{"formula": "orthorhombic Li₂RbBr₃", "sg": "Immm, #71", "xc": "r2SCAN+rVV10 shifted to the HSE06 gap", "photon energy at which the direct absorption coefficient reaches 1 μm⁻¹ [eV]": 5.63, "theoretical absorption threshold measured from the band-gap energy [eV]": 0.12, "photon energy at which the direct absorption coefficient reaches 10 μm⁻¹ [eV]": 6.61, "linear absorption coefficient (direct transitions, 589 nm) [per μm]": 0.00, "ideal solar cell efficiency η (thickness L = 0.5 μm, direct absorption) [%]": 0.0}